Relaxed structures from a DFT study of W substituting for Cu at the coincidence interface of Al-terminated θ-CuAl2(001) with N-terminated WC-type TaN(0001)

They can include metastable forms and reference structures, such as a clean host or a free molecule. Learned potentials proposed many of the starting structures, and made any amorphous part.

A slab (Al70Cu34N60Ta45W), relaxed in r2SCAN with the first 48 atoms held:
210
Lattice="6.0007 6.0007 0 -12.0015 6.0007 0 0 0 35.67" pbc="T T F"
Ta 0.441 1.294 13.439
Ta 2.414 3.296 13.401
Ta -6.003 5.741 13.444
Ta -8.792 6.501 13.379
Ta -3.972 7.672 13.428
Ta -4.737 10.483 13.443
Ta -2.379 2.1 13.466
Ta -5.167 2.895 13.484
Ta -0.363 4.107 13.478
Ta -3.17 4.881 13.535
Ta 4.445 5.267 13.467
Ta 1.62 6.073 13.479
Ta -1.151 6.881 13.515
Ta -6.811 8.509 13.485
Ta -2.006 9.705 13.464
N 0.851 2.896 14.829
N -1.916 3.66 14.823
N -4.884 4.519 14.79
N -7.643 5.353 14.808
N 0.045 5.705 14.819
N -10.351 6.089 14.806
N -2.757 6.54 14.824
N -5.588 7.357 14.766
N 2.057 7.645 14.844
N -8.462 8.091 14.787
N -3.585 9.213 14.848
N -1.157 0.886 14.882
N 2.834 4.846 14.869
N -6.291 10.122 14.871
N -0.752 8.518 15.038
Al -6.489 4.3 15.822
Al -5.239 8.851 15.843
Al -0.708 2.571 15.868
Al 3.184 6.413 15.864
Al -8.789 6.513 15.942
Al -2.411 8.03 15.896
Al -5.866 11.696 15.854
Al 2.431 3.262 15.98
Cu -4.394 6.072 15.993
Al 0.871 7.958 16.275
Cu -2.256 4.601 16.615
Al 0.235 5.35 16.665
Al -6.303 6.619 17.544
Al -4.516 4.263 17.617
Cu -1.063 0.654 17.703
Cu -2.762 2.56 17.84
Cu -3.429 9.233 17.809
Cu -8.434 8.206 17.868
N -1.25 0.968 6.515
N 0.751 2.969 6.51
N -2.046 3.766 6.535
N -4.841 4.563 6.535
N 2.753 4.971 6.513
N -7.643 5.363 6.508
N -0.045 5.766 6.534
N -10.449 6.167 6.499
N -2.842 6.563 6.536
N -5.645 7.365 6.513
N 1.955 7.767 6.533
N -8.447 8.169 6.498
N -0.841 8.562 6.533
N -3.644 9.365 6.512
N -6.45 10.17 6.506
Ta 0.403 1.316 7.564
Ta -2.394 2.114 7.592
Ta -5.192 2.912 7.6
Ta 2.405 3.318 7.561
Ta -0.393 4.114 7.589
Ta -3.191 4.912 7.605
Ta 4.405 5.317 7.573
Ta -5.994 5.714 7.578
Ta 1.607 6.115 7.591
Ta -8.796 6.516 7.553
Ta -1.191 6.912 7.603
Ta -3.994 7.715 7.579
Ta -6.795 8.516 7.566
Ta -1.992 9.714 7.578
Ta -4.796 10.516 7.564
N -1.177 0.894 9.141
N 0.822 2.896 9.135
N 2.827 4.899 9.139
N -7.568 5.285 9.136
N -10.377 6.09 9.124
N -5.57 7.291 9.14
N -8.372 8.095 9.124
N -3.567 9.287 9.14
N -6.373 10.092 9.134
N -1.975 3.694 9.162
N -4.768 4.488 9.164
N 0.027 5.695 9.161
N -2.766 6.486 9.165
N 2.027 7.694 9.161
N -0.768 8.487 9.162
Ta 0.423 1.292 10.541
Ta 2.426 3.295 10.534
Ta -8.775 6.49 10.525
Ta -6.774 8.494 10.546
Ta -4.773 10.489 10.542
Ta -2.374 2.093 10.57
Ta -5.172 2.892 10.581
Ta -0.375 4.094 10.568
Ta -3.172 4.889 10.589
Ta 4.429 5.293 10.554
Ta -5.972 5.692 10.555
Ta 1.628 6.094 10.569
Ta -1.17 6.891 10.585
Ta -3.97 7.686 10.554
Ta -1.968 9.687 10.557
N -1.175 0.89 11.993
N 0.82 2.891 11.978
N -1.98 3.698 12.025
N -4.779 4.498 12.027
N 2.835 4.899 11.992
N -7.58 5.293 11.98
N 0.025 5.701 12.019
N -10.387 6.095 11.968
N -2.763 6.479 12.026
N -5.59 7.309 11.982
N 2.022 7.7 12.018
N -8.379 8.103 11.964
N -0.774 8.499 12.023
N -3.571 9.291 11.986
N -6.373 10.095 11.997
Cu -10.683 7.285 17.728
Cu 2.138 6.401 18.085
Cu -0.373 3.357 18.191
Cu -6.948 3.893 18.192
Cu -3.771 6.664 18.221
Cu -6.088 9.121 18.184
Al -8.816 5.529 18.532
Al 3.847 4.609 18.877
Al -2.323 4.704 19.212
Al -1.663 7.634 19.161
Al -5.521 11.444 19.356
Al 0.289 5.587 19.533
Al -4.348 2.494 19.724
Al 1.733 2.897 19.674
Al -1.524 1.454 19.819
Al -5.571 5.452 19.803
Al -7.344 7.433 19.912
Al -4.412 8.539 19.882
Cu -6.499 3.332 20.593
Cu 2.418 6.258 20.6
Cu -9.601 6.57 20.624
Cu -0.552 3.52 20.68
Cu -3.469 6.375 20.666
Cu -6.513 9.533 20.703
Al -7.623 5.425 21.789
Al 4.459 5.475 21.819
Al -2.554 8.482 21.808
Al 0.405 1.417 21.908
Al -1.49 5.472 21.916
Al 0.401 7.365 21.903
Al -4.484 10.425 21.905
Al -2.665 2.474 21.971
Al -4.473 4.34 21.968
Al 1.43 4.399 22.026
Al -5.641 7.355 22.012
Al -8.662 8.484 22.079
Cu -6.561 3.49 23.003
Cu -0.581 3.433 23.13
Cu -3.539 6.434 23.051
Cu 2.362 6.421 23.142
Cu -9.583 6.403 23.235
Cu -6.588 9.434 23.184
Al -5.768 11.534 24.045
Al 3.305 4.391 24.111
Al -1.542 7.463 24.055
Al -2.64 10.28 24.113
Al -1.661 1.462 24.169
Al -2.631 4.32 24.242
Al -5.566 5.544 24.237
Al -4.647 2.417 24.303
Al -4.616 8.371 24.317
Al 1.457 2.416 24.395
Al 0.287 5.442 24.351
Al -7.509 7.355 24.393
Cu -6.672 3.411 25.434
Cu -3.321 6.404 25.501
Cu -0.569 3.199 25.648
Al -6.792 9.59 25.85
Al -9.881 5.923 25.903
Al 2.484 6.328 25.927
Cu -2.998 2.682 26.235
Al -0.634 0.529 26.378
Cu -0.901 7.109 26.356
Al -2.989 8.791 26.432
Cu 2.739 3.975 26.497
Al -7.28 5.461 26.542
Al -4.712 4.608 26.552
W -5.452 7.435 26.727
Cu 0.528 5.15 26.819
Cu -8.283 7.689 26.788
Cu 1.264 2.023 26.875
Al -1.924 4.821 26.877
Cu 1.27 7.546 27.826
Al -5.01 9.959 27.815
Al -0.65 9.136 27.985
Al -3.373 6.574 28.208
Al -0.214 3.35 28.427
Al 4.458 4.826 28.428
Al -2.302 1.499 28.52
Al -8.954 5.889 28.633
Al -0.724 6.346 28.826
Al 0.43 0.649 28.854
Al 2.559 2.769 28.879
Al -3.817 3.726 28.867
Al 1.877 5.333 28.874
Al -5.926 5.615 28.91
Al -6.876 8.106 28.864

A slab (Al70Cu35N60Ta45), relaxed in r2SCAN with the first 48 atoms held:
210
Lattice="6.0007 6.0007 0 -12.0015 6.0007 0 0 0 35.67" pbc="T T F"
Ta 0.441 1.294 13.439
Ta 2.414 3.296 13.401
Ta -6.003 5.741 13.444
Ta -8.792 6.501 13.379
Ta -3.972 7.672 13.428
Ta -4.737 10.483 13.443
Ta -2.379 2.1 13.466
Ta -5.167 2.895 13.484
Ta -0.363 4.107 13.478
Ta -3.17 4.881 13.535
Ta 4.445 5.267 13.467
Ta 1.62 6.073 13.479
Ta -1.151 6.881 13.515
Ta -6.811 8.509 13.485
Ta -2.006 9.705 13.464
N 0.851 2.896 14.829
N -1.916 3.66 14.823
N -4.884 4.519 14.79
N -7.643 5.353 14.808
N 0.045 5.705 14.819
N -10.351 6.089 14.806
N -2.757 6.54 14.824
N -5.588 7.357 14.766
N 2.057 7.645 14.844
N -8.462 8.091 14.787
N -3.585 9.213 14.848
N -1.157 0.886 14.882
N 2.834 4.846 14.869
N -6.291 10.122 14.871
N -0.752 8.518 15.038
Al -6.489 4.3 15.822
Al -5.239 8.851 15.843
Al -0.708 2.571 15.868
Al 3.184 6.413 15.864
Al -8.789 6.513 15.942
Al -2.411 8.03 15.896
Al -5.866 11.696 15.854
Al 2.431 3.262 15.98
Cu -4.394 6.072 15.993
Al 0.871 7.958 16.275
Cu -2.256 4.601 16.615
Al 0.235 5.35 16.665
Al -6.303 6.619 17.544
Al -4.516 4.263 17.617
Cu -1.063 0.654 17.703
Cu -2.762 2.56 17.84
Cu -3.429 9.233 17.809
Cu -8.434 8.206 17.868
N -1.25 0.969 6.514
N 0.751 2.969 6.51
N -2.046 3.766 6.535
N -4.841 4.563 6.535
N 2.753 4.971 6.513
N -7.643 5.363 6.508
N -0.045 5.766 6.534
N -10.449 6.168 6.498
N -2.842 6.563 6.536
N -5.645 7.365 6.512
N 1.956 7.767 6.533
N -8.447 8.169 6.498
N -0.841 8.562 6.533
N -3.644 9.365 6.512
N -6.45 10.17 6.506
Ta 0.403 1.316 7.564
Ta -2.394 2.115 7.592
Ta -5.192 2.912 7.6
Ta 2.405 3.318 7.561
Ta -0.393 4.114 7.589
Ta -3.191 4.912 7.605
Ta 4.405 5.317 7.573
Ta -5.994 5.714 7.578
Ta 1.607 6.115 7.59
Ta -8.796 6.516 7.553
Ta -1.191 6.912 7.602
Ta -3.994 7.715 7.579
Ta -6.795 8.516 7.566
Ta -1.993 9.714 7.578
Ta -4.796 10.516 7.564
N -1.177 0.893 9.141
N 0.822 2.896 9.135
N 2.827 4.899 9.139
N -7.568 5.285 9.136
N -10.377 6.09 9.124
N -5.571 7.291 9.14
N -8.372 8.095 9.124
N -3.567 9.287 9.14
N -6.373 10.092 9.133
N -1.975 3.694 9.162
N -4.768 4.488 9.163
N 0.027 5.695 9.161
N -2.766 6.486 9.165
N 2.027 7.694 9.161
N -0.768 8.487 9.162
Ta 0.423 1.292 10.541
Ta 2.426 3.295 10.534
Ta -8.775 6.491 10.524
Ta -6.774 8.494 10.546
Ta -4.773 10.489 10.542
Ta -2.374 2.093 10.57
Ta -5.172 2.892 10.581
Ta -0.375 4.094 10.568
Ta -3.172 4.889 10.588
Ta 4.429 5.293 10.554
Ta -5.972 5.692 10.555
Ta 1.628 6.094 10.569
Ta -1.17 6.891 10.585
Ta -3.97 7.686 10.554
Ta -1.968 9.687 10.557
N -1.175 0.89 11.993
N 0.82 2.891 11.977
N -1.981 3.698 12.025
N -4.779 4.498 12.026
N 2.835 4.899 11.992
N -7.58 5.293 11.98
N 0.025 5.701 12.018
N -10.387 6.095 11.968
N -2.763 6.479 12.026
N -5.591 7.309 11.982
N 2.022 7.7 12.018
N -8.379 8.103 11.964
N -0.774 8.499 12.023
N -3.571 9.291 11.986
N -6.373 10.095 11.997
Cu -10.687 7.272 17.711
Cu 2.175 6.387 18.091
Cu -0.373 3.369 18.177
Cu -6.951 3.883 18.183
Cu -3.791 6.679 18.233
Cu -6.069 9.109 18.213
Al -8.813 5.53 18.524
Al 3.871 4.596 18.921
Al -2.32 4.727 19.217
Al -1.664 7.624 19.151
Al -5.513 11.443 19.383
Al 0.308 5.614 19.531
Al -4.376 2.483 19.704
Al 1.75 2.887 19.652
Al -1.503 1.461 19.814
Al -5.579 5.454 19.796
Al -7.331 7.445 19.915
Al -4.357 8.593 19.917
Cu -6.518 3.326 20.585
Cu -0.526 3.541 20.649
Cu 2.438 6.3 20.612
Cu -9.58 6.573 20.62
Cu -3.484 6.398 20.685
Cu -6.476 9.523 20.769
Al -7.607 5.415 21.792
Al 0.421 1.416 21.873
Al -2.65 2.49 21.942
Al -4.46 4.336 21.92
Al -1.494 5.502 21.907
Al 4.476 5.468 21.853
Al 0.403 7.368 21.911
Al -2.532 8.46 21.877
Al 1.476 4.426 22.003
Al -5.615 7.373 22.042
Al -4.457 10.438 21.954
Al -8.624 8.535 22.067
Cu -6.559 3.448 23.007
Cu -0.566 3.453 23.054
Cu -3.528 6.434 23.097
Cu 2.403 6.436 23.139
Cu -9.575 6.41 23.22
Cu -6.512 9.429 23.28
Al -5.566 5.449 24.107
Al -5.754 11.598 24.101
Al -1.642 1.51 24.161
Al -8.593 4.32 24.172
Al -2.617 4.346 24.232
Al 3.396 4.439 24.214
Al -1.567 7.46 24.225
Al -4.609 2.439 24.284
Al 1.481 2.485 24.269
Al 0.327 5.494 24.297
Al -7.54 7.358 24.293
Al -4.486 8.414 24.382
Cu -0.489 3.36 25.492
Cu -6.612 3.569 25.493
Cu -3.555 6.433 25.585
Al -9.749 6.191 25.865
Al 2.501 6.433 25.919
Al -6.552 9.556 25.898
Cu -0.03 7.252 26.165
Al -0.57 0.763 26.409
Al -4.417 4.256 26.442
Al -6.666 5.951 26.43
Cu -2.561 2.596 26.462
Al -1.695 5.196 26.602
Al -2.67 8.741 26.552
Cu 3.154 4.208 26.675
Cu -8.173 7.842 26.739
Cu 1.383 2.379 26.777
Cu 0.769 5.005 26.859
Cu -4.924 7.867 27.081
Al -4.618 10.312 27.732
Al -6.443 3.287 28.039
Cu 1.587 7.758 28.055
Al -0.439 3.36 28.216
Al -3.114 6.586 28.337
Al 4.846 4.856 28.487
Al -8.501 6.026 28.549
Al 0.769 0.852 28.738
Al -2.061 1.352 28.732
Al -0.471 6.466 28.668
Al -3.221 3.856 28.791
Al -6.618 8.214 28.812
Al 2.748 2.805 28.883
Al 2.123 5.35 28.886
Al -5.592 5.733 28.912

A slab (Al70Cu34N60Ta45W), relaxed in r2SCAN with the first 48 atoms held:
210
Lattice="6.0007 6.0007 0 -12.0015 6.0007 0 0 0 35.67" pbc="T T F"
Ta 0.441 1.294 13.439
Ta 2.414 3.296 13.401
Ta -6.003 5.741 13.444
Ta -8.792 6.501 13.379
Ta -3.972 7.672 13.428
Ta -4.737 10.483 13.443
Ta -2.379 2.1 13.466
Ta -5.167 2.895 13.484
Ta -0.363 4.107 13.478
Ta -3.17 4.881 13.535
Ta 4.445 5.267 13.467
Ta 1.62 6.073 13.479
Ta -1.151 6.881 13.515
Ta -6.811 8.509 13.485
Ta -2.006 9.705 13.464
N 0.851 2.896 14.829
N -1.916 3.66 14.823
N -4.884 4.519 14.79
N -7.643 5.353 14.808
N 0.045 5.705 14.819
N -10.351 6.089 14.806
N -2.757 6.54 14.824
N -5.588 7.357 14.766
N 2.057 7.645 14.844
N -8.462 8.091 14.787
N -3.585 9.213 14.848
N -1.157 0.886 14.882
N 2.834 4.846 14.869
N -6.291 10.122 14.871
N -0.752 8.518 15.038
Al -6.489 4.3 15.822
Al -5.239 8.851 15.843
Al -0.708 2.571 15.868
Al 3.184 6.413 15.864
Al -8.789 6.513 15.942
Al -2.411 8.03 15.896
Al -5.866 11.696 15.854
Al 2.431 3.262 15.98
Cu -4.394 6.072 15.993
Al 0.871 7.958 16.275
Cu -2.256 4.601 16.615
Al 0.235 5.35 16.665
Al -6.303 6.619 17.544
Al -4.516 4.263 17.617
Cu -1.063 0.654 17.703
Cu -2.762 2.56 17.84
Cu -3.429 9.233 17.809
Cu -8.434 8.206 17.868
N -1.25 0.968 6.515
N 0.751 2.968 6.51
N -2.046 3.766 6.535
N -4.841 4.563 6.534
N 2.753 4.971 6.513
N -7.643 5.362 6.508
N -0.045 5.766 6.534
N -10.449 6.167 6.499
N -2.842 6.562 6.536
N -5.645 7.365 6.512
N 1.956 7.767 6.533
N -8.447 8.169 6.498
N -0.841 8.562 6.533
N -3.644 9.365 6.512
N -6.45 10.17 6.506
Ta 0.403 1.315 7.564
Ta -2.394 2.114 7.592
Ta -5.192 2.912 7.6
Ta 2.405 3.317 7.561
Ta -0.393 4.114 7.589
Ta -3.191 4.912 7.605
Ta 4.405 5.317 7.573
Ta -5.994 5.714 7.578
Ta 1.607 6.115 7.591
Ta -8.796 6.516 7.553
Ta -1.191 6.912 7.602
Ta -3.994 7.715 7.578
Ta -6.795 8.516 7.566
Ta -1.993 9.714 7.578
Ta -4.796 10.515 7.564
N -1.177 0.893 9.141
N 0.822 2.896 9.135
N 2.827 4.899 9.139
N -7.568 5.285 9.136
N -10.377 6.09 9.124
N -5.571 7.291 9.14
N -8.372 8.095 9.124
N -3.567 9.287 9.14
N -6.373 10.092 9.134
N -1.975 3.694 9.162
N -4.768 4.488 9.163
N 0.027 5.695 9.161
N -2.765 6.486 9.165
N 2.027 7.694 9.161
N -0.768 8.487 9.161
Ta 0.423 1.292 10.541
Ta 2.426 3.294 10.534
Ta -8.775 6.49 10.524
Ta -6.774 8.494 10.546
Ta -4.773 10.489 10.542
Ta -2.374 2.093 10.57
Ta -5.172 2.892 10.581
Ta -0.375 4.093 10.568
Ta -3.172 4.889 10.588
Ta 4.429 5.293 10.554
Ta -5.971 5.692 10.555
Ta 1.628 6.094 10.569
Ta -1.17 6.891 10.585
Ta -3.97 7.686 10.554
Ta -1.968 9.687 10.557
N -1.175 0.89 11.993
N 0.82 2.891 11.978
N -1.981 3.698 12.025
N -4.779 4.498 12.026
N 2.834 4.899 11.992
N -7.58 5.293 11.98
N 0.025 5.7 12.018
N -10.387 6.095 11.968
N -2.764 6.479 12.026
N -5.59 7.309 11.982
N 2.022 7.699 12.018
N -8.379 8.102 11.964
N -0.774 8.499 12.023
N -3.571 9.29 11.986
N -6.373 10.095 11.997
Cu -10.675 7.258 17.724
Cu 2.18 6.4 18.099
Cu -0.399 3.394 18.155
Cu -6.932 3.834 18.23
Cu -3.787 6.686 18.249
Cu -6.059 9.078 18.195
Al -8.775 5.519 18.506
Al 3.871 4.602 18.876
Al -2.347 4.741 19.243
Al -1.683 7.619 19.252
Al -5.488 11.396 19.286
Al 0.314 5.632 19.523
Al 1.719 2.946 19.569
Al -4.42 2.538 19.715
Al -1.496 1.468 19.812
Al -5.557 5.42 19.811
Al -7.303 7.441 19.893
Al -4.353 8.587 19.927
Cu -9.601 6.625 20.533
Cu -0.541 3.568 20.614
Cu 2.418 6.4 20.637
Cu -6.536 3.335 20.715
Cu -6.504 9.557 20.695
Cu -3.506 6.409 20.755
Al -7.617 5.423 21.726
Al 0.395 1.459 21.837
Al -2.662 2.517 21.943
Al 1.498 4.458 21.915
Al 4.436 5.482 21.852
Al -1.499 5.563 21.909
Al -4.468 10.475 21.864
Al -4.517 4.373 22.026
Al -5.632 7.355 22.018
Al 0.431 7.417 22.025
Al -2.545 8.451 21.972
Al -8.649 8.587 21.968
Cu -0.578 3.476 23.002
Cu -9.625 6.484 23.107
Cu -6.557 3.425 23.178
Cu -3.558 6.471 23.24
Cu 2.451 6.493 23.167
Cu -6.568 9.454 23.193
Al -5.795 11.615 23.984
Al -2.695 4.307 24.093
Al -8.575 4.463 24.062
Al 0.399 5.472 24.072
Al 1.418 2.554 24.249
Al -5.684 5.543 24.209
Al -7.627 7.433 24.183
Al -4.476 8.597 24.154
Al -1.592 1.597 24.262
Al 3.395 4.44 24.302
Al -1.601 7.435 24.495
Al 1.187 8.328 24.645
Cu -0.588 3.673 25.494
Cu -6.758 3.659 25.645
Al -9.801 6.188 25.716
Cu -3.858 6.82 25.794
Al -6.425 9.472 25.889
Al 2.602 6.485 26.012
Cu -2.839 2.903 26.126
Cu 1.78 4.198 26.249
Cu 0.094 6.185 26.282
Al 5.303 6.164 26.427
Cu -8.588 8.239 26.442
Al -6.666 6.529 26.485
Al -3.291 9.633 26.472
Al -4.646 4.588 26.615
Al -2.095 5.282 26.612
Cu 0.884 2.006 26.682
Cu -1.76 7.825 27.04
Cu -4.962 8.191 27.63
W 1.011 8.173 27.608
Al -0.393 3.773 28.038
Al -6.941 4.003 28.117
Al -5.161 10.603 28.176
Al -8.854 6.262 28.327
Al -2.492 1.866 28.417
Al 1.655 5.706 28.462
Al 2.225 3.074 28.589
Al -3.438 6.5 28.552
Al -7.178 8.601 28.578
Al 4.258 5.207 28.773
Al -0.793 6.453 28.802
Al 0.185 1.154 28.883
Al -4.455 4.093 29.236
Al -6.053 6.317 29.164

A slab (Al70Cu35N60Ta45), relaxed in r2SCAN with the first 48 atoms held:
210
Lattice="6.0007 6.0007 0 -12.0015 6.0007 0 0 0 35.67" pbc="T T F"
Ta 0.441 1.294 13.439
Ta 2.414 3.296 13.401
Ta -6.003 5.741 13.444
Ta -8.792 6.501 13.379
Ta -3.972 7.672 13.428
Ta -4.737 10.483 13.443
Ta -2.379 2.1 13.466
Ta -5.167 2.895 13.484
Ta -0.363 4.107 13.478
Ta -3.17 4.881 13.535
Ta 4.445 5.267 13.467
Ta 1.62 6.073 13.479
Ta -1.151 6.881 13.515
Ta -6.811 8.509 13.485
Ta -2.006 9.705 13.464
N 0.851 2.896 14.829
N -1.916 3.66 14.823
N -4.884 4.519 14.79
N -7.643 5.353 14.808
N 0.045 5.705 14.819
N -10.351 6.089 14.806
N -2.757 6.54 14.824
N -5.588 7.357 14.766
N 2.057 7.645 14.844
N -8.462 8.091 14.787
N -3.585 9.213 14.848
N -1.157 0.886 14.882
N 2.834 4.846 14.869
N -6.291 10.122 14.871
N -0.752 8.518 15.038
Al -6.489 4.3 15.822
Al -5.239 8.851 15.843
Al -0.708 2.571 15.868
Al 3.184 6.413 15.864
Al -8.789 6.513 15.942
Al -2.411 8.03 15.896
Al -5.866 11.696 15.854
Al 2.431 3.262 15.98
Cu -4.394 6.072 15.993
Al 0.871 7.958 16.275
Cu -2.256 4.601 16.615
Al 0.235 5.35 16.665
Al -6.303 6.619 17.544
Al -4.516 4.263 17.617
Cu -1.063 0.654 17.703
Cu -2.762 2.56 17.84
Cu -3.429 9.233 17.809
Cu -8.434 8.206 17.868
N -1.25 0.968 6.515
N 0.752 2.969 6.51
N -2.046 3.766 6.535
N -4.841 4.563 6.535
N 2.753 4.971 6.513
N -7.643 5.363 6.508
N -0.045 5.766 6.534
N -10.449 6.167 6.499
N -2.842 6.563 6.536
N -5.645 7.365 6.512
N 1.955 7.767 6.533
N -8.447 8.169 6.498
N -0.841 8.562 6.533
N -3.644 9.365 6.512
N -6.45 10.17 6.506
Ta 0.403 1.316 7.564
Ta -2.394 2.114 7.592
Ta -5.192 2.912 7.6
Ta 2.405 3.318 7.561
Ta -0.393 4.114 7.589
Ta -3.191 4.912 7.605
Ta 4.405 5.317 7.573
Ta -5.994 5.714 7.578
Ta 1.607 6.115 7.591
Ta -8.796 6.516 7.553
Ta -1.191 6.912 7.602
Ta -3.994 7.715 7.578
Ta -6.795 8.516 7.566
Ta -1.992 9.714 7.578
Ta -4.796 10.516 7.564
N -1.177 0.893 9.141
N 0.822 2.896 9.135
N 2.827 4.899 9.139
N -7.568 5.285 9.136
N -10.377 6.09 9.124
N -5.571 7.291 9.14
N -8.372 8.095 9.124
N -3.567 9.287 9.14
N -6.373 10.092 9.133
N -1.975 3.694 9.162
N -4.768 4.488 9.163
N 0.027 5.695 9.161
N -2.765 6.486 9.165
N 2.027 7.694 9.161
N -0.768 8.487 9.162
Ta 0.423 1.292 10.541
Ta 2.426 3.294 10.534
Ta -8.775 6.49 10.524
Ta -6.774 8.494 10.546
Ta -4.773 10.489 10.542
Ta -2.374 2.093 10.57
Ta -5.172 2.892 10.581
Ta -0.375 4.094 10.568
Ta -3.172 4.889 10.588
Ta 4.429 5.293 10.554
Ta -5.972 5.692 10.555
Ta 1.628 6.094 10.569
Ta -1.17 6.891 10.585
Ta -3.97 7.686 10.554
Ta -1.968 9.687 10.557
N -1.175 0.89 11.993
N 0.82 2.891 11.978
N -1.981 3.698 12.025
N -4.779 4.498 12.026
N 2.835 4.899 11.992
N -7.58 5.293 11.98
N 0.025 5.701 12.018
N -10.387 6.095 11.968
N -2.764 6.479 12.026
N -5.59 7.309 11.982
N 2.022 7.7 12.018
N -8.379 8.102 11.964
N -0.774 8.499 12.023
N -3.571 9.291 11.986
N -6.373 10.095 11.997
Cu -10.677 7.261 17.73
Cu 2.159 6.406 18.085
Cu -0.397 3.388 18.168
Cu -6.938 3.851 18.215
Cu -6.061 9.083 18.199
Cu -3.789 6.679 18.254
Al -8.786 5.52 18.503
Al 3.87 4.609 18.876
Al -2.341 4.743 19.235
Al -1.683 7.634 19.228
Al -5.501 11.408 19.31
Al 0.302 5.641 19.526
Al 1.722 2.951 19.582
Al -4.397 2.537 19.725
Al -1.496 1.479 19.811
Al -5.555 5.424 19.813
Al -7.304 7.43 19.896
Al -4.347 8.585 19.923
Cu -9.602 6.623 20.528
Cu -0.543 3.574 20.631
Cu 2.431 6.366 20.596
Cu -6.53 3.335 20.684
Cu -6.491 9.536 20.707
Cu -3.494 6.407 20.751
Al -7.61 5.419 21.737
Al 0.399 1.453 21.837
Al 4.455 5.477 21.813
Al 1.479 4.468 21.925
Al -1.484 5.56 21.926
Al -4.462 10.448 21.869
Al -2.656 2.524 21.955
Al -4.5 4.374 22.021
Al -5.613 7.354 22.023
Al 0.432 7.403 21.982
Al -2.531 8.458 21.96
Al -8.677 8.577 21.962
Cu -0.571 3.482 23.023
Cu -9.634 6.451 23.096
Cu 2.467 6.478 23.119
Cu -6.55 3.433 23.153
Cu -3.521 6.496 23.208
Cu -6.578 9.429 23.189
Al -5.811 11.592 23.974
Al -8.596 4.413 24.059
Al 0.447 5.479 24.149
Al -1.591 1.588 24.247
Al -2.651 4.388 24.169
Al 3.337 4.416 24.227
Al -5.631 5.541 24.21
Al -7.648 7.385 24.163
Al 1.416 2.501 24.275
Al -4.525 8.55 24.268
Al -4.638 2.438 24.426
Al -1.496 7.434 24.499
Cu -0.571 3.611 25.482
Cu -6.714 3.653 25.618
Al -9.85 6.082 25.729
Cu -3.686 6.722 25.691
Al -6.642 9.481 25.795
Al 2.588 6.466 25.942
Cu -2.81 2.858 26.196
Cu 1.747 4.193 26.29
Cu 0.209 6.172 26.431
Al 5.257 6.154 26.402
Al -6.957 6.255 26.448
Cu -8.708 8.207 26.373
Al -3.141 9.486 26.53
Al -4.631 4.596 26.618
Al -2.008 5.259 26.638
Cu 0.86 1.945 26.698
Cu -1.512 7.762 27.134
Cu -5.123 8.075 27.206
Cu 1.153 8.21 27.583
Al -0.473 3.582 28.027
Al -5.194 10.436 27.977
Al -6.815 3.905 28.152
Al -2.431 1.559 28.432
Al -8.994 6.26 28.359
Al -3.442 6.709 28.408
Al 1.604 5.641 28.52
Al -7.204 8.443 28.482
Al 2.195 2.988 28.605
Al 4.226 5.018 28.674
Al -3.216 4.001 28.837
Al 0.264 0.926 28.872
Al -5.956 6.214 29.008
Al -0.892 6.188 28.961
